Q: What does r2SCAN give for a Ga atom (neighbours O at 1.89, 1.90, 1.98, 2.02, 2.08 and 2.11 Å; nearest metal Ga at 2.94 Å; 4.27 Å from the defect) at an O vacancy (charge +1; the missing O was bonded to 4 Ga; nearest metals Ga at 1.7 Å, Ga at 2.1 Å, Ga at 2.2 Å, Ga at 2.3 Å and Ga at 3.3 Å) in amorphous Ga2O3 (remark: not checked against measurements; a learned potential made the glass; this method's Ga and In couplings were 30 to 70% too small in two measured radicals; the isotropic part lacks core polarization; this form is never the stable one in HSE06)?
A: The isotropic ⁶⁹Ga hyperfine coupling is 64.8 MHz, the principal ⁶⁹Ga hyperfine value (smallest in size) is 61.7 MHz, the principal ⁶⁹Ga hyperfine value (middle in size) is 62.1 MHz and the principal ⁶⁹Ga hyperfine value (largest in size) is 70.6 MHz.

Task: estimate the LAK on r2SCAN geometries result for a Ga atom (neighbours O at 1.83, 1.85, 1.88 and 1.90 Å; nearest metal Ga at 3.05 Å; 4.72 Å from the defect) at an O vacancy (charge +1; the missing O was bonded to 3 Ga; nearest metals Ga at 1.7 Å, Ga at 1.9 Å, Ga at 2.3 Å, In at 3.5 Å and Ga at 3.7 Å) in amorphous indium-gallium oxide (1:5 In:Ga) (remark: not checked against measurements; a learned potential made the glass; the isotropic part lacks core polarization; this form is never the stable one in HSE06).
Answer: isotropic ⁶⁹Ga hyperfine coupling 37.4 MHz, principal ⁶⁹Ga hyperfine value (smallest in size) 34.7 MHz, principal ⁶⁹Ga hyperfine value (middle in size) 34.9 MHz and principal ⁶⁹Ga hyperfine value (largest in size) 42.5 MHz

Task: estimate the HSE06 on r2SCAN geometries result for a Ga atom (neighbours O at 1.83, 1.85, 1.85 and 1.86 Å; nearest metal Ga at 3.12 Å; 4.41 Å from the defect) at an O vacancy (charge +1; the missing O was bonded to 1 In and 2 Ga; nearest metals Ga at 1.7 Å, Ga at 2.2 Å, In at 2.5 Å, Ga at 3.1 Å and Ga at 3.4 Å) in amorphous InGaZnO_x (In/Ga/Zn molar ratio 1/4/1) (remark: not checked against measurements; a learned potential made the glass; this method's Ga and In couplings were 30 to 70% too small in two measured radicals; the isotropic part lacks core polarization; this form is never the stable one in HSE06).
Answer: isotropic ⁶⁹Ga hyperfine coupling 53.5 MHz, principal ⁶⁹Ga hyperfine value (smallest in size) 50.3 MHz, principal ⁶⁹Ga hyperfine value (middle in size) 50.7 MHz and principal ⁶⁹Ga hyperfine value (largest in size) 59.5 MHz

Task: estimate the HSE06 on r2SCAN geometries result for a Ga atom (neighbours O at 1.84, 1.86 and 1.86 Å; nearest metal Zn at 3.02 Å; 1.82 Å from the defect) with the most spin in its sphere at an O vacancy (charge +1; the missing O was bonded to 1 In, 1 Ga and 2 Zn; nearest metals Ga at 1.8 Å, Zn at 2.2 Å, Zn at 2.3 Å, In at 2.5 Å and Zn at 3.5 Å) in amorphous InGaZnO_x (In/Ga/Zn molar ratio 2/1/3) (remark: not checked against measurements; a learned potential made the glass; this method's Ga and In couplings were 30 to 70% too small in two measured radicals; the isotropic part lacks core polarization; this form is never the stable one in HSE06).
Answer: isotropic ⁶⁹Ga hyperfine coupling 1434 MHz, principal ⁶⁹Ga hyperfine value (smallest in size) 1368 MHz, principal ⁶⁹Ga hyperfine value (middle in size) 1371 MHz and principal ⁶⁹Ga hyperfine value (largest in size) 1562 MHz

Q: What does HSE06 on r2SCAN geometries give for a Ga atom (neighbours O at 1.84, 1.86, 1.86 and 1.87 Å; nearest metal Zn at 2.82 Å; 5.17 Å from the defect) at an O vacancy holding one H (charge 0; as H on metal; the missing O was bonded to 3 Ga; nearest metals Ga at 1.7 Å, Ga at 2.2 Å, Ga at 2.4 Å, Ga at 3.1 Å and Zn at 3.5 Å) in amorphous gallium-zinc oxide (5:1 Ga:Zn) (remark: not checked against measurements; a learned potential made the glass; this method's Ga and In couplings were 30 to 70% too small in two measured radicals; the isotropic part lacks core polarization; this form is never the stable one in HSE06)?
A: The isotropic ⁶⁹Ga hyperfine coupling is 102 MHz, the principal ⁶⁹Ga hyperfine value (smallest in size) is 98.0 MHz, the principal ⁶⁹Ga hyperfine value (middle in size) is 99.0 MHz and the principal ⁶⁹Ga hyperfine value (largest in size) is 108 MHz.

Task: estimate the LAK on r2SCAN geometries result for a Ga atom (neighbours O at 1.77, 1.83 and 1.83 Å; H at 1.73 Å; nearest metal Zn at 2.73 Å; 1.73 Å from the defect) at an O vacancy holding two H (charge +1; as two H on metals; the missing O was bonded to 2 Ga and 1 Zn; nearest metals Zn at 1.8 Å, Ga at 1.9 Å, Ga at 2.2 Å, Ga at 3.0 Å and Ga at 3.3 Å) in amorphous gallium-zinc oxide (2:1 Ga:Zn) (remark: a learned potential made the glass; the structure isn't a minimum in HSE06; the isotropic part lacks core polarization; this form is never the stable one in HSE06).
Answer: isotropic ⁶⁹Ga hyperfine coupling -69.9 MHz, principal ⁶⁹Ga hyperfine value (smallest in size) -22.8 MHz, principal ⁶⁹Ga hyperfine value (middle in size) -91.1 MHz and principal ⁶⁹Ga hyperfine value (largest in size) -95.7 MHz

Q: What does r2SCAN give for a Ga atom (neighbours O at 1.85, 1.86, 1.89 and 1.90 Å; nearest metal Zn at 2.79 Å; 2.99 Å from the defect) at interstitial H (charge 0; as H on metal; nearest metals Zn at 1.8 Å, Ga at 2.5 Å, Ga at 2.9 Å, Ga at 3.0 Å and Ga at 3.1 Å) in amorphous InGaZnO_x (In/Ga/Zn molar ratio 1/2/1) (remark: a learned potential made the glass; this method's Ga and In couplings were 30 to 70% too small in two measured radicals; the isotropic part lacks core polarization; this form is never the stable one in HSE06)?
A: The isotropic ⁶⁹Ga hyperfine coupling is -17.9 MHz, the principal ⁶⁹Ga hyperfine value (smallest in size) is -17.3 MHz, the principal ⁶⁹Ga hyperfine value (middle in size) is -18.0 MHz and the principal ⁶⁹Ga hyperfine value (largest in size) is -18.3 MHz.

Task: estimate the r2SCAN result for a Ga atom (neighbours O at 1.82, 1.82 and 1.87 Å; nearest metal Ga at 2.77 Å; 1.57 Å from the defect) with the most spin in its sphere at an O vacancy (charge +1; the missing O was bonded to 2 Ga and 1 Zn; nearest metals Ga at 1.6 Å, Ga at 1.8 Å, Zn at 2.0 Å, Zn at 3.1 Å and Ga at 3.7 Å) in amorphous InGaZnO₄ with a low mass density of 5.24 g cm⁻³ (remark: not checked against measurements; a learned potential made the glass; this method's Ga and In couplings were 30 to 70% too small in two measured radicals; the isotropic part lacks core polarization; this form is never the stable one in HSE06).
Answer: isotropic ⁶⁹Ga hyperfine coupling 856 MHz, principal ⁶⁹Ga hyperfine value (smallest in size) 791 MHz, principal ⁶⁹Ga hyperfine value (middle in size) 797 MHz and principal ⁶⁹Ga hyperfine value (largest in size) 980 MHz

Task: estimate the LAK on r2SCAN geometries result for a Ga atom (neighbours O at 1.83, 1.94, 2.04 and 2.10 Å; nearest metal Ga at 2.71 Å; 1.73 Å from the defect) with the most spin in its sphere at an O vacancy (charge +1; the missing O was bonded to 1 In and 2 Ga; nearest metals Ga at 1.7 Å, Ga at 1.7 Å, In at 2.6 Å, In at 3.6 Å and In at 3.9 Å) in amorphous indium-gallium oxide (1:1 In:Ga) (remark: not checked against measurements; a learned potential made the glass; the isotropic part lacks core polarization; this form is never the stable one in HSE06).
Answer: isotropic ⁶⁹Ga hyperfine coupling 1372 MHz, principal ⁶⁹Ga hyperfine value (smallest in size) 1309 MHz, principal ⁶⁹Ga hyperfine value (middle in size) 1313 MHz and principal ⁶⁹Ga hyperfine value (largest in size) 1492 MHz

Task: estimate the r2SCAN result for a Ga atom (neighbours O at 1.82, 1.83, 1.87 and 1.88 Å; nearest metal Ga at 2.91 Å; 4.63 Å from the defect) at an O vacancy (charge +1; the missing O was bonded to 3 Ga; nearest metals Ga at 1.9 Å, Ga at 1.9 Å, Ga at 2.1 Å, Ga at 3.5 Å and Ga at 3.6 Å) in amorphous InGaZnO_x (In/Ga/Zn molar ratio 1/3/2) (remark: not checked against measurements; a learned potential made the glass; this method's Ga and In couplings were 30 to 70% too small in two measured radicals; the isotropic part lacks core polarization; this form is never the stable one in HSE06).
Answer: isotropic ⁶⁹Ga hyperfine coupling 63.9 MHz, principal ⁶⁹Ga hyperfine value (smallest in size) 62.0 MHz, principal ⁶⁹Ga hyperfine value (middle in size) 62.1 MHz and principal ⁶⁹Ga hyperfine value (largest in size) 67.6 MHz

Q: What does LAK on r2SCAN geometries give for a Ga atom (neighbours O at 1.78, 1.82 and 1.84 Å; nearest metal Ga at 2.62 Å; 5.09 Å from the defect) at an O vacancy (charge +1; the missing O was bonded to 1 Ga and 3 Zn; nearest metals Zn at 2.1 Å, Zn at 2.2 Å, Zn at 2.5 Å, Ga at 2.5 Å and Ga at 3.1 Å) in amorphous InGaZnO_x (In/Ga/Zn molar ratio 1/3/6) (remark: not checked against measurements; a learned potential made the glass; the isotropic part lacks core polarization; this form is never the stable one in HSE06)?
A: The isotropic ⁶⁹Ga hyperfine coupling is 666 MHz, the principal ⁶⁹Ga hyperfine value (smallest in size) is 596 MHz, the principal ⁶⁹Ga hyperfine value (middle in size) is 601 MHz and the principal ⁶⁹Ga hyperfine value (largest in size) is 800 MHz.

Task: estimate the HSE06 on r2SCAN geometries result for a Ga atom (neighbours O at 1.86, 1.87 and 1.88 Å; nearest metal Zn at 2.79 Å; 1.86 Å from the defect) with the most spin in its sphere at an O vacancy (charge +1; the missing O was bonded to 1 In, 1 Ga and 1 Zn; nearest metals Zn at 1.7 Å, Ga at 1.9 Å, In at 2.7 Å, Zn at 3.3 Å and Zn at 3.3 Å) in amorphous InGaZnO_x (In/Ga/Zn molar ratio 5/1/6) (remark: not checked against measurements; a learned potential made the glass; it may ionize in a larger cell; this method's Ga and In couplings were 30 to 70% too small in two measured radicals; the isotropic part lacks core polarization; this form is never the stable one in HSE06).
Answer: isotropic ⁶⁹Ga hyperfine coupling 1612 MHz, principal ⁶⁹Ga hyperfine value (smallest in size) 1548 MHz, principal ⁶⁹Ga hyperfine value (middle in size) 1551 MHz and principal ⁶⁹Ga hyperfine value (largest in size) 1736 MHz

Q: What does r2SCAN give for a Ga atom (neighbours O at 1.82, 1.88 and 1.89 Å; nearest metal Zn at 3.16 Å; 1.81 Å from the defect) with the most spin in its sphere at an O vacancy (charge +1; the missing O was bonded to 2 Ga and 1 Zn; nearest metals Ga at 1.8 Å, Zn at 2.1 Å, Ga at 2.6 Å, Zn at 3.2 Å and Ga at 3.5 Å) in amorphous gallium-zinc oxide (1:1 Ga:Zn) (remark: not checked against measurements; a learned potential made the glass; this method's Ga and In couplings were 30 to 70% too small in two measured radicals; the isotropic part lacks core polarization; this form is never the stable one in HSE06)?
A: The isotropic ⁶⁹Ga hyperfine coupling is 2270 MHz, the principal ⁶⁹Ga hyperfine value (smallest in size) is 2197 MHz, the principal ⁶⁹Ga hyperfine value (middle in size) is 2197 MHz and the principal ⁶⁹Ga hyperfine value (largest in size) is 2417 MHz.

Q: What does LAK on r2SCAN geometries give for a Ga atom (neighbours O at 1.83, 1.90, 2.01, 2.03 and 2.07 Å; nearest metal Ga at 2.98 Å; 2.09 Å from the defect) at an O vacancy (charge +1; the missing O was bonded to 1 In and 3 Ga; nearest metals Ga at 2.1 Å, In at 2.1 Å, Ga at 2.2 Å, Ga at 2.4 Å and Ga at 3.2 Å) in amorphous In-Ga oxide (In:Ga = 1:2) (remark: not checked against measurements; a learned potential made the glass; it may ionize in a larger cell; the isotropic part lacks core polarization; this form is never the stable one in HSE06)?
A: The isotropic ⁶⁹Ga hyperfine coupling is 128 MHz, the principal ⁶⁹Ga hyperfine value (smallest in size) is 123 MHz, the principal ⁶⁹Ga hyperfine value (middle in size) is 123 MHz and the principal ⁶⁹Ga hyperfine value (largest in size) is 138 MHz.

Q: What does r2SCAN give for a Ga atom (neighbours O at 1.78, 1.84, 1.85 and 1.87 Å; nearest metal Zn at 2.70 Å; 2.51 Å from the defect) at interstitial H (charge 0; as H on metal; nearest metals Zn at 1.8 Å, Zn at 2.3 Å, Zn at 2.3 Å, Ga at 2.3 Å and Ga at 2.5 Å) in amorphous InGaZnO_x (In/Ga/Zn molar ratio 4/1/1) (remark: a learned potential made the glass; the structure isn't a minimum in HSE06; this method's Ga and In couplings were 30 to 70% too small in two measured radicals; the isotropic part lacks core polarization; this form is never the stable one in HSE06)?
A: The isotropic ⁶⁹Ga hyperfine coupling is -37.1 MHz, the principal ⁶⁹Ga hyperfine value (smallest in size) is -36.2 MHz, the principal ⁶⁹Ga hyperfine value (middle in size) is -36.6 MHz and the principal ⁶⁹Ga hyperfine value (largest in size) is -38.6 MHz.

Task: estimate the r2SCAN result for a Ga atom (neighbours O at 1.81, 1.86, 1.86 and 1.88 Å; nearest metal In at 3.02 Å; 4.84 Å from the defect) at an O vacancy holding two H (charge +1; as H2; the missing O was bonded to 1 In, 2 Ga and 1 Zn; nearest metals Ga at 2.1 Å, Ga at 2.3 Å, In at 2.4 Å, Zn at 2.8 Å and Ga at 3.4 Å) in amorphous InGaZnO_x (In/Ga/Zn molar ratio 2/3/1) (remark: not checked against measurements; a learned potential made the glass; this method's Ga and In couplings were 30 to 70% too small in two measured radicals; the isotropic part lacks core polarization; this form is never the stable one in HSE06).
Answer: isotropic ⁶⁹Ga hyperfine coupling 97.0 MHz, principal ⁶⁹Ga hyperfine value (smallest in size) 92.0 MHz, principal ⁶⁹Ga hyperfine value (middle in size) 93.0 MHz and principal ⁶⁹Ga hyperfine value (largest in size) 104 MHz